Computed values

La6CO5 [C2/m] was studied in r²SCAN, where its DOS within ~0.4 eV of EF equals 0.364 states/eV per atom.

Within optB86b-vdW, Pb replacing Al in Co₂Al₂Si [P-3m1] (substituted fraction x = 1/12) is found to have a DOS within ~0.4 eV of EF of 0.573 states/eV per atom.

The (10-10) surface of Cs2SrMnBr6 [P-3m1] (13.3 Å film) was studied in r²SCAN, where its E_vac − E_CBM equals 2.22 eV.

Within HSE, the (100) facet of Mg₃Y₂Co₂ [Cmmm] (7.4 Å slab) is found to have a DOS within ~0.2 eV of EF of 0.546 states/eV per atom.

Li₂YO₆I [R-3] was studied in GGA-PBEsol, where its heat of formation equals -1.86 eV atom⁻¹.

The (11-20) facet of ordered In₀.₅Al₀.₅Sb₀.₅As₀.₅ [P3m1] (17.3 Å slab) was studied in PET-MAD-S 1.6+D3(BJ) (machine-learned potential), where its γ_surf equals 0.65 J/m^2.

The (100) surface of BeHg3Te4 [I-42m] (9.4 Å film) was studied in r²SCAN, where its ionization energy equals 5.60 eV.

The (10-10) facet of Ba₂Pt₂Al [R-3m] (3.8 Å slab) was studied in r²SCAN (remark: doubtful: it includes the strain energy of another functional's geometry), where its γ_surf equals 0.54 J/m^2.

Within revTPSS, a sheet of Sn₂PtS₅Se [Cm] (1-layer slab) (remark: doubtful) is found to have an E_vac − E_CBM of 4.69 eV.

A neutral Sb vacancy (site 1 of 2) in GaAl5As4Sb2 [P3m1] (48-atom cell) was studied in PBEsol+D3(BJ) (remark: doubtful: the moment doesn't fit the electron count, so bands are partly filled on this k-mesh), where its net μ_spin per cell equals 0.585 Bohr magnetons and its highest spin magnetic moment among all atomic sites equals 0.038 Bohr magnetons.

Within GGA-PBEsol, Sn replacing Zn (6-fold site) in Y₂AuZn₅ [P2₁/m] (substituted fraction x = 1/20) is found to have a length of lattice vector a of 4.170 Å, a lattice parameter b of 8.949 Å, a length of lattice vector c of 8.257 Å, an average nearest-neighbor distance at the 6-coordinate dopant site of 2.737 Å and a change in average atomic volume of 1.653 %.

The (110) facet of Ag₂BiSbSe₄ [Imma] (11.4 Å slab) was studied in r²SCAN, where its ionization energy equals 4.71 eV.

Within r2SCAN+D3(BJ), the (001) surface of SrSnF6 [Fm-3m] (8.7 Å film) is found to have an E_vac − E_CBM of 3.31 eV.

Pt replacing Fe in ordered Zr₀.₅Ti₀.₅FeIrAl [P-4m2] (substituted fraction x = 1/8) was studied in r²SCAN, where its length of lattice vector a equals 4.300 Å, its length of lattice vector c equals 6.151 Å, its average nearest-neighbor distance at the 14-coordinate dopant site equals 2.850 Å and its change in average atomic volume equals 1.834 %.

The (100) facet of YNiGe₂ [Cmcm] (8.1 Å slab) was studied in LDA, where its DOS within ~0.2 eV of EF equals 0.577 states/eV per atom.

Ag₂IrF₆ [P-31m] was studied in r²SCAN, where its heat of formation equals -1.48 eV atom⁻¹.

In₂ZrCl₆ [C2/m] was studied in HSE (remark: doubtful: it includes the strain energy of another functional's geometry), where its heat of formation equals -1.49 eV atom⁻¹.

Within HSE, Hf4ZnGeC2 [P-6m2] is found to have a DOS within ~0.4 eV of EF of 0.297 states/eV per atom.

A neutral vacant Al site (next to 6 Al and 6 Ti) in Ti₅NbAl₂C₄ [P3m1] (48-atom host supercell) was studied in r²SCAN, where its DOS within ~0.4 eV of EF equals 0.386 states/eV per atom.

Zn substituting for Al in Mg2Al2Se5 [P-3m1] (1 in 8) was studied in r2SCAN+D3(BJ), where its ΔE_sub equals 1.27 eV.

Within r2SCAN+D3(BJ), As replacing Te (next to 1 Mo and 2 Nb) in NbMo₃Se₆Te₂ [P1] (substituted fraction x = 1/4) (remark: doubtful: the average over energy may be far from the value at the Fermi level itself, and can even change the other way) is found to have a DOS within ~0.4 eV of EF of 0.301 states/eV per atom.

The (010) facet of ordered TiNiGe₀.₅Si₀.₅ [Pmc2₁] (14.0 Å slab) was studied in HISS, where its computed band gap equals 0.00 eV.

A neutral vacant As site in Ga₃P₂As [P6₃mc] (36-site supercell, all Δμ = 0 relative to the elemental phases) was studied in LDA (remark: doubtful: it includes the strain energy of another functional's geometry), where its E_f equals 3.26 eV.

Within HISS, the (010) facet of TiWO₅ [Cm] (3.8 Å slab) is found to have a computed min. direct gap of 5.114 eV.

Within r²SCAN, a neutral Ga-on-Mn antisite in Mg2MnGaN4 [Pmn21] (32-atom cell) is found to have a net μ_spin per cell of 4 Bohr magnetons and a highest spin magnetic moment among all atomic sites of 1.605 Bohr magnetons.

Within r²SCAN, neutral interstitial N in Y₂Pt₃AlSi₄ [P-4m2] (30-site supercell, all Δμ = 0 relative to the elemental phases) is found to have an E_f of 0.26 eV.

Hf4RhPd [Cmmm] was studied in GGA-PBEsol, where its DOS within ~0.2 eV of EF equals 0.624 states/eV per atom, its polycrystalline shear modulus in the Voigt-Reuss-Hill approximation equals 65.85 GPa, its modulus of elasticity (Hill average) equals 173.0 GPa, its Poisson's ratio (Voigt–Reuss–Hill average) equals 0.314, its polycrystalline longitudinal sound velocity equals 4.189 km/s and its transverse elastic wave velocity in the polycrystal equals 2.183 km/s.

Pt₃Ag [R-3m] was studied in r²SCAN, where its DOS within ~0.2 eV of EF equals 1.089 states/eV per atom and its mean Fermi velocity ⟨vF⟩ equals 4.184 10⁵ m/s.

Y₅Pd₄In [P4/mmm] was studied in MACE-MPA-0 (machine-learned potential), where its heat of formation equals -0.81 eV atom⁻¹.

A sheet of LiAlP₂S₆ [C2/c] (2L) was studied in HSEsol, where its computed band gap equals 3.79 eV.

Within r²SCAN, CsKPdH₆ [F-43m] is found to have a heat of formation of -0.27 eV atom⁻¹.

Within r2SCAN+D4, As replacing Se (site 1 of 3) in Hg₄Zn₂Se₃Te₃ [Pm] (substituted fraction x = 1/6) is found to have a ΔE_sub of 1.18 eV.